- Bi3SbSeTe5 (space group R3m, no. 160): DD-r2SCANH calculated max. energy gap near EF 0.717 eV, calculated E_LUMO − E_HOMO 0.717 eV